Computed values

With MACE-MPA-0+D3(BJ) (machine-learned potential), we obtain for Ge1 Mg2 O6 Ti1 (R3) a bulk modulus of 166 GPa.
With HSE06, we obtain for MoO2 (Fd-3m) a calculated band gap of 0.00 eV.
With r2SCAN, we obtain for O8 Ti3 V1 (Cm) (-3% biaxial strain in the (001) plane, other dimensions held) a largest spin moment on one atom of 0.945 μB, an energy relative to the unstrained cell of 33.05 meV/atom and a mean in-plane stress, positive in tension of -15.32 GPa.
Calculations on HfZr2SiO8 (P-4m2) with mBJ yield a mean electron mass of 0.51 m_e.
Calculations on Ca1 Ge1 H2 O4 (I$\bar{4}$2d) (at 3 GPa) with LAK yield a calculated band gap of 5.24 eV.
Calculations on 3C-SiC (F-43m) with LAK (remark: doubtful: it includes the strain energy of another functional's geometry) yield an energy relative to the P-6m2 structure of -477.4 meV/atom.
With PBE+U, we obtain for Ba4TiMn3O12 (Cmmm) a net moment of 0.16 μB/atom.
With PBEsol, we obtain for NaCl-type tin monophosphide a density of 5.915 g/cm³, a mean distance to the nearest neighbour of 2.759 Å, a lattice constant a of 5.519 Å and a mean distance from the P site to its 6 nearest neighbours of 2.759 Å. Experiment gives SnP (Fm-3m) a density of 5.86 g/cm³ (NaCl type, high-pressure phase quenched to ambient, powder X-ray diffraction) and a = 5.536 Å (NaCl type, high-pressure phase quenched to ambient, powder X-ray diffraction).
With PBE, we obtain for In3Ga2P3As2 (Imm2) an energy of formation of -0.29 eV/atom.
With PBE+D3(BJ), we obtain for S1 Se5 Ti3 (P3m1) a volume of 20.1 Å³/atom.
With LDA, we obtain for As1 Ga1 P2 S6 (R3) a calculated smallest direct gap of 1.004 eV.
With PBEsol, we obtain for La1 N2 O1 Ta1 (Fmmm) (-2% uniaxial strain along [010]) a volume of 12.8 Å³/atom.
With PBE+D3(BJ), we obtain for S7 Se1 W4 (R3m) (+1% biaxial strain in the (0001) plane, other dimensions held) (remark: without LO-TO splitting) a top optical phonon of 422 cm-1.
With PBE, we obtain for Ba1 Cu2 O2 (I4$_1$/amd) (-4.5% biaxial strain in the (100) plane, other dimensions held) a hole mass (harmonic mean over directions) of 0.708 m_e and an energy relative to the unstrained cell of 50.74 meV/atom.
Calculations on Cr1 S2 Ti1 (P$\bar{3}$m1) with PBE yield a mean Fermi velocity of 2.891 10⁵ m/s, a spin polarisation near the Fermi level of -10.66 % and a largest spin moment on one atom of 3.046 μB.
Calculations on NbSSe (R3m) with PBE+D3(BJ) yield an elastic constant C13 of 10.02 GPa, an elastic constant C33 of 69.96 GPa, an elastic constant C44 of 15.07 GPa and a Poisson's ratio (Hill average) of 0.250.
Calculations on Co3 Fe3 Pt2 (Pmmm) (+2.25% uniaxial strain along [100], other dimensions held) with PBEsol yield a calculated band gap of 0.00 eV.
Calculations on F12 Mn1 Ni3 Rb4 (R$\bar{3}$m) with PBE+U yield a volume of 15.6 Å³/atom.
Calculations on Ti2Ni2InP (R3m) (on the lattice of Ti2Ni2AlP) with PBE yield an elastic constant C33 of 293.9 GPa and an elastic constant C44 of 78.60 GPa.
With PET-OMat-S (machine-learned potential), we obtain for HfTaCSi (R3m) an elastic constant C44 of 21.46 GPa, a Poisson's ratio (Hill average) of 0.389, a longitudinal speed of sound in a polycrystal of 4.568 km/s, a transverse speed of sound in a polycrystal of 1.946 km/s and an elastic Debye temperature of 266.6 K.
Calculations on Hf1 O8 Si1 Zn4 (I$\bar{4}$) with PBEsol yield a mean electron mass of 0.33 m_e.
Calculations on Ag1 Co2 Ta1 (P4/mmm) with PET-OMat-S (machine-learned potential) yield a volume of 13.7 Å³/atom.
Calculations on N2 Ta1 W1 (P3m1) with PET-OMat-S (machine-learned potential) yield a volume of 12.6 Å³/atom.
With PBEsol, we obtain for B8 Cr1 Fe1 (P2/m) (-1.2% biaxial strain in the (001) plane) a volume of 7.0 Å³/atom.